Simulation summary

cubic Hf2MnIr in Fm-3m by DFT (r2SCAN) => crystallographic density Dx 15.22 g/cc, cohesive energy of the solid 6.38 eV per atom, DOS at the Fermi level 0.14 per eV per atom
rhombohedral CoRh2 in R-3m by DFT (r2SCAN) => crystallographic density Dx 11.34 g/cc, signed distance to the hull of all other phases (positive above) 53 meV/atom, cohesive energy of the solid 5.17 eV per atom, DOS at the Fermi level 0.93 per eV per atom
monoclinic Mn2Sc2S5 in P2_1 by r²SCAN+rVV10 => crystallographic density Dx 3.50 g/cc, signed distance to the hull of all other phases (positive above) 62 meV/atom, cohesive energy of the solid 5.08 eV per atom
triclinic ScMo2N3 in P-1 by DFT (r2SCAN) => crystallographic density Dx 7.06 g/cc, signed distance to the hull of all other phases (positive above) 70 meV/atom, cohesive energy of the solid 5.97 eV per atom, DOS at the Fermi level 0.16 per eV per atom
YZrIrO6 in P2/c by DFT (r2SCAN) => crystallographic density Dx 7.25 g/cc, signed distance to the hull of all other phases (positive above) 69 meV/atom, cohesive energy of the solid 6.37 eV per atom
tetragonal YPt2B2C in I4/mmm by DFT (r2SCAN) => crystallographic density Dx 11.04 g/cc, signed distance to the hull of all other phases (positive above) 63 meV/atom, cohesive energy of the solid 6.59 eV per atom, DOS at the Fermi level 0.37 per eV per atom
Sc3O4Br in P21/m by DFT (r2SCAN) => crystallographic density Dx 3.87 g/cc, cohesive energy of the solid 6.45 eV per atom
trigonal BiNbSb2Te6 in P31m by r²SCAN+rVV10 => crystallographic density Dx 6.96 g/cc, signed distance to the hull of all other phases (positive above) 135 meV/atom, cohesive energy of the solid 3.15 eV per atom, DOS at the Fermi level 0.36 per eV per atom
monoclinic Ca6As2S3 in C2/m by r²SCAN+rVV10 => crystallographic density Dx 2.71 g/cc, signed distance to the hull of all other phases (positive above) 114 meV/atom, cohesive energy of the solid 4.48 eV per atom
orthorhombic LaMnF6 in Pnma by r²SCAN+U => crystallographic density Dx 4.82 g/cc, signed distance to the hull of all other phases (positive above) 45 meV/atom
triclinic Cu2Zr2O5 in P-1 by DFT (r2SCAN) => crystallographic density Dx 5.29 g/cc, signed distance to the hull of all other phases (positive above) 63 meV/atom, cohesive energy of the solid 6.31 eV per atom
tetragonal Ti4CoIr in I4_1/amd by DFT (r2SCAN) => crystallographic density Dx 8.19 g/cc, signed distance to the hull of all other phases (positive above) 13 meV/atom, cohesive energy of the solid 5.63 eV per atom, DOS at the Fermi level 0.63 per eV per atom
ScMg2Si2 in P42/mnm by DFT (r2SCAN) => crystallographic density Dx 2.64 g/cc, signed distance to the hull of all other phases (positive above) 130 meV/atom, cohesive energy of the solid 3.70 eV per atom, DOS at the Fermi level 0.44 per eV per atom
TaSb25Se40 in R3 by r²SCAN+rVV10 => crystallographic density Dx 5.30 g/cc, signed distance to the hull of all other phases (positive above) 66 meV/atom, cohesive energy of the solid 3.07 eV per atom
V2NiCu in Pm by DFT (r2SCAN) => crystallographic density Dx 7.70 g/cc, signed distance to the hull of all other phases (positive above) 35 meV/atom, cohesive energy of the solid 4.57 eV per atom, DOS at the Fermi level 0.73 per eV per atom
Ni2InGaO5 in P2 by r²SCAN+U => crystallographic density Dx 6.53 g/cc, signed distance to the hull of all other phases (positive above) 63 meV/atom